DFT (PBEsol) run on Pt2W (Immm), Y atom occupying a Pt lattice site (YPt), 1 out of 18 finished: ΔE_sub = 1.9 eV
DFT (r2SCAN) run on Ti4PbZnN2 (P-6m2), neutral N-site vacancy (VN), 32-atom simulation cell finished: DOS within ~0.4 eV of EF = 0.606 states/eV per atom